Task: estimate the DFT-PBEsol result for InBi (space group Immm) (+0.5% uniaxial strain along [100]).
Answer: lattice constant a 3.285 Å, lattice constant b 5.706 Å, lattice constant c 6.210 Å, density 9.237 g/cm³, mean distance to the nearest neighbour 3.105 Å and shortest distance from In to its first shell of neighbours 3.105 Å

Q: What does DFT-PBE give for CdCoO2 (space group P-4m2) (+1% uniaxial strain along [110], other dimensions held)?
A: The largest spin moment on one atom is 2.527 μB.